Calculated properties

- two-atom system of uncharged Ag and Bi in free space, state: lowest found, energy reference: free atoms: scalar-relativistic ωB97M-V (remark: not checked against measurements) interatomic potential at 0.9 Å 526.1 eV, interatomic potential at 1 Å 335.6 eV, interatomic potential at 1.1 Å 218.5 eV
- HF-induced Hf–O bond scission in HfF3-OSi(OH)3 (a cluster representing hafnium silicate) in water, pathway with the entering group first bound to the metal, at 1 M etchant with 3 more explicit waters: ωB97M-V/SMD//B3LYP-D4 (remark: this method missed its lab check; the metal has fewer neighbors than in many solids, so may react far more easily than its film; the metal may hold too few waters; ωB97M-V's barriers on metals are below measured ones; forms with a further bridge, which can be much lower, were left out) gas-phase electronic contribution to ΔG‡ at 25 °C 94.7 kJ mol⁻¹, implicit solvation contribution to the free energy barrier at 25 °C -60.5 kJ mol⁻¹, zero-point energy contribution to the Gibbs free energy of activation at 25 °C 2.7 kJ mol⁻¹, thermal contribution to the activation enthalpy (excluding zero-point energy) at 25 °C 0.0 kJ mol⁻¹, contribution of the entropy of activation to ΔG‡ at 25 °C (−TΔS‡) -0.7 kJ mol⁻¹
- monoclinic HfO2 (space group P21/c), C on O's site, charge +3, spin 1/2, on the O site with 3 Hf at a mean 2.08 Å, about C1 symmetry, nucleus: Hf with 6 O at 2.06 to 2.19 Å and 1 C at 2.31 Å, 2.31 Å from the atom with the most spin: r²SCAN on HSE06 geometries net spin within the atom's Voronoi cell 0.091 electrons
- GaN, Ga_N center, charge -1, spin 1/2, about Cs symmetry, nucleus: N with 4 Ga at 1.91 to 1.98 Å, 3.27 Å from the atom with the most spin: DD-PBE0 on HSE06 geometries isotropic hyperfine parameter A_iso of ¹⁴N 9.27 MHz, nitrogen-14 anisotropic hyperfine parameter (A∥ − a)/2 1.51 MHz, ¹⁴N nuclear quadrupole coupling constant -0.78 MHz, net spin within the atom's Voronoi cell 0.033 electrons
- amorphous Al2O3 with 7.2 F per nm², reaction Al* + F* + SiI4(g) → AlI* + SiFI3(g) at a top Al atom (originally bonded to 2 O and 2 F), 1.11 nm² cell: ωB97M-V//r²SCAN+rVV10 (remark: not checked against measurements; one patch of a glass that a learned potential made; the surface is metastable, as it has a lower form) reaction energy for uptake of the ligand -0.26 eV
- rutile MgF2, S_F center, dopant-favourable growth limit, (Δμ_S, Δμ_F) = (0, -4.09) eV with respect to the elements: r²SCAN with HSE06 band edges (remark: not checked against measurements) defect formation energy ΔHD,q (q = +1, EF = EV) 0.40 eV, defect formation energy ΔHD,q (q = 0, EF = EV) 3.23 eV, defect formation energy ΔHD,q (q = -1, EF = EV) 8.94 eV, formation energy with the Fermi level at midgap 3.23 eV
- gas-phase dissociative electron attachment e⁻ + InH2(SiMe3) → InH2⁻ + SiMe3: PBE0-D3(BJ)//ωB97X-D3(BJ) (remark: not checked against measurements) Eth (thermochemical, 0 K) 1.26 eV
- a-Si3N4 with 4.3 NH2/nm² and 4.3 NH/nm², reaction [C4H11N]* + MoO2Cl2 → [C4H11N]·MoO2Cl2 at a full inhibitor layer of butylamine (bound by BuNH2 → C4H11N*; 1.7 per nm²), less one molecule per cell,, 1.16 nm² of surface per supercell: r²SCAN+rVV10 (remark: one patch of a glass that a learned potential made; the reference layer relaxed to a lower form; the slab has a lower form) TS bond length of the reacting Mo–N pair 2.78 Å, TS bond length of the reacting N–Si pair 2.52 Å
- bare NiAl(110), surface Al atom (bonded to 6 Ni and 2 Al, and to N of the adsorbate; 0.3 Å above the adsorbate-free surface's top heavy atom; one of 2 alike) beside intact adsorbed SiMe2(NMe2)2, coverage 1.08 per nm²: RPBE ΔSCF on r²SCAN+rVV10 geometries (remark: its lab check passed, but had no case like this; its calibration, in a metal, may not carry over) Al 2p3/2 XPS peak position on a Fermi-referenced binding-energy scale calibrated with one measured line 72.74 eV
- C (space group Fd-3m), Tc on C's site, in its lowest form at each charge: DD-r²SCAN relaxation volume (charge state +1, electron reservoir at the VBM) 13.3 Å3, V_rel (q = +1, EF = CBM) 14.1 Å3, change in formation energy per unit tensile biaxial strain in the (001) plane for charge state +1 with the Fermi level at the valence band maximum -693 meV/%, strain sensitivity of the charged-state formation energy at the VBM, q = +1, uniaxial tensile stress along [110], signed per unit tensile strain -343 meV/%
- monoclinic Ga2O3, N_O center, O site type: 3 × Ga at mean 1.87 Å, spin polarization 0 μB at q = +1 and 1 μB at q = 0: HISS (remark: a lower electronic state was found; from an extrapolated curve; such values missed their lab check) relaxation energy in charge state 0, from the equilibrium geometry of charge state +1 4.78 eV
- gas-phase reaction Fe(C4H6)(CO)3 → Fe(CO)3 + butadiene, C4H6: butadiene: a collision-limit estimate on r²SCAN-D4//PBE0-D3(BJ) (remark: not checked against measurements) upper bound on log10(k∞/s⁻¹) at 200 °C -7.3, upper bound on log10(k∞/s⁻¹) at 300 °C -2.3, upper bound on log10(k∞/s⁻¹) at 400 °C 1.2
- SiHN(CH3)2* → SiN(CH3)2* + H* on Si-terminated TiSi(210) (b < c < a): harmonic transition-state theory on RPBE//rev-vdW-DF2 decadic logarithm of the forward rate coefficient in s⁻¹ at 200 °C 7.3, decadic logarithm of the forward rate coefficient in s⁻¹ at 300 °C 8.4, decadic logarithm of the forward rate coefficient in s⁻¹ at 400 °C 9.1, common logarithm of the rate constant of the back reaction in s⁻¹ per site, at 300 °C and unit coverages 10.5
- a-TiO2 (4.1 OH/nm²), reaction O-[C4H12NSi]* + MoCl5 → O-MoCl4* + [C4H12NSi]Cl* at a full inhibitor layer of bis(dimethylamino)dimethylsilane (bound by SiMe2(NMe2)2 + H* → SiC4H12N* + C2H7N; 2.0 per nm²), 1.46 nm² slab cell, gas phase at 10 Pa: transition-state theory on optB88-vdW//r²SCAN+rVV10 (remark: not checked against measurements; one patch of a glass that a learned potential made; the adsorbed precursor is ionized, so this holds only at about one per cell; the product can fall back, so it assumes a further step that takes 1 s; with estimated vibrations) log10 of the net rate per site in s⁻¹ at 250 °C, ignoring competing reactions -5.8, log10 of the net rate per site in s⁻¹ at 400 °C, ignoring competing reactions -7.6, log10 of the net rate per site in s⁻¹ at 550 °C, ignoring competing reactions -8.8
- interstitial O in amorphous In-Ga-Zn oxide (In:Ga:Zn = 4:1:1), at a site where it rests at charge 0 as a peroxide ion, with O bonded to In at 2.21 Å, In at 2.24 Å, and O bonded to In at 2.16 Å, In at 2.19 Å, In at 2.36 Å: HSE06 (relaxed in HSE06) (remark: a learned potential made the glass; not checked against measurements, and a related check on crystals missed; the RPA puts such levels lower in energy; one site in one model) transition level ε(0/-2) measured down from the CBM 0.68 eV
- RuSi (space group Pm-3m), slip by 1/2[11-1] on the (112) plane: r2SCAN modulus of the Burgers vector for this slip 2.523 Å
- InGaZnO4 (space group P2/m), Zn_In center, Ga and Zn ordered in rows, charge +1, spin 1, on the In site with 6 O at a mean 2.19 Å, about Cs symmetry, nucleus: In with 6 O at 2.15 to 2.24 Å, 2.24 Å from the atom with the most spin, mean of 2 alike: r²SCAN on HSE06 geometries CQ(¹¹⁵In) 141 MHz, net spin within the atom's Voronoi cell -0.003 electrons
- WI2 (space group Cmce): rev-vdW-DF2 top of the phonon spectrum, neglecting LO/TO splitting 232 cm^-1, zero-point vibrational energy 0.022 eV/atom, S_vib at 298 K per mole of formula units 131.4 J/(mol K)
- atomistic model 2 of SiO2 on the (001) surface of silicon, O atom (bonded to 2 Si at 1.62 to 1.67 Å with an angle of 119°; 1.4 Å from the defect's centre; 1.3 Å into the Si from the interface) at a regular Si-Si bond with added H and NH2 (charge 0; 0.4 Å into the Si from the interface) in a stack: HSE06 ΔSCF (remark: atoms' shifts narrowly missed their lab check; one small model of the interface; includes this model's interface dipole) O 1s chemical shift from the average binding energy in the bulk-like region of the amorphous SiO2 in the absence of the defect -1.65 eV
- two-atom system of uncharged As and Bi in free space, most stable electronic state found within the spin-unrestricted approach: scalar-relativistic r²SCAN N↑ − N↓ at 1.5 Å separation 0.00, N↑ − N↓ at 1.6 Å separation 0.00, N↑ − N↓ at 1.8 Å separation 0.00, N↑ − N↓ at 2 Å separation 0.00, N↑ − N↓ at 2.2 Å separation 0.00
- the gas-phase ion-pair formation e⁻ + RuF3Cl → RuF3⁺ + Cl⁻ + e⁻: CCSD(T)//ωB97X-D3(BJ) (remark: not checked against measurements; some of this molecule's thresholds have a large triples correction; a ground state's spin is unsure) Eth (thermochemical, 0 K) 9.57 eV
- gas-phase reaction RuF2 → RuF + F: a collision-limit estimate on r²SCAN-D4//PBE0-D3(BJ) (remark: not checked against measurements; spin-orbit coupling is treated only roughly) upper bound on log10(k∞/s⁻¹) at 200 °C -42.9, upper bound on log10(k∞/s⁻¹) at 300 °C -32.5, upper bound on log10(k∞/s⁻¹) at 400 °C -25.2
- surface reaction PH(ads) → H(ads) + P(ads) on Al/Co-terminated CoAl(110): rev-vdW-DF2 (remark: this method missed its lab check; the saddle is mainly another motion than the bond's breaking) activation barrier relative to the adsorbed reactant 0.42 eV
- wz-GaN:Mg,Ge with 12.5% Mg and 12.5% Ge as percentages of all cation sites, no applied stress, one SQS realization with cell contents Ga36Mg6Ge6N48, uniformly poled (one domain): r2SCAN (remark: not checked against measurements) C11 334 GPa, C12 124 GPa, C13 92 GPa, C33 356 GPa, C44 92 GPa